First-principles data

hexagonal ReB2 (P63/mmc) / DFT-PBEsol / crystal density: 12.80 g cm⁻³ / E_compound − E_competing phases: -90 meV atom⁻¹ / DOS at the Fermi level: 0.21 per eV per atom; vs measured: density = 12.7 g/cm³
Nb3Mn3ZnSi2(21-31) (P-6) / DFT-r2SCAN / surface formation energy: 2.34 J m-2
CuAuSe (Cmme) / r2SCAN+rVV10 / formation energy from the elements: 0.03 eV/atom
Fe3(BO3)2 (Pnnm) / r2SCAN+U / formation energy from the elements: -2.04 eV/atom
CoFe3Rh2O9 (P63/mcm) / r2SCAN+U (remark: the magnetic order is undecided) / magnetization M: 0.20 μB/atom
Ta3Sb4 (C2/m) / r2SCAN+rVV10 / crystal density: 11.20 g cm⁻³ / E_compound − E_competing phases: 27 meV atom⁻¹ / E_coh: 5.36 eV/atom / DOS at the Fermi level: 0.23 per eV per atom
ordered BaGe0.5Si0.5P2 (P41212) / DFT-r2SCAN / magnetization M: 0.00 μB/atom
Ca3AgO4 (Pm-3m) / DFT-r2SCAN / magnetization M: 0.00 μB/atom
Nd2MnTiO6 (P21/c) / DFT-r2SCAN (remark: 4f moments left out) / maximum local magnetic moment: 4.08 Bohr magnetons / saturation magnetic polarisation Js: 0.00 T / FM stabilisation energy against the most favourable competing order: -8 meV per magnetic atom
PdTiO4 (P2/c), (110) surface / DFT-r2SCAN / ionization energy: 6.96 eV
VCr2CoAs3 (C2/m) / r2SCAN+rVV10 / crystal density: 6.85 g cm⁻³ / E_compound − E_competing phases: 105 meV atom⁻¹ / E_coh: 4.13 eV/atom / DOS at the Fermi level: 0.42 per eV per atom
WNiRu (P-6m2), compare: mixture / BEEF-vdW / BEEF-vdW formation energy: -0.068 eV/atom / σ(ΔEf) over the BEEF-vdW ensemble: 0.026 eV/atom / spread in the energy relative to the mixture of competing phases: 14 meV atom⁻¹ / fraction of the ensemble in which it is lower in energy than the mixture of competing phases: 60 %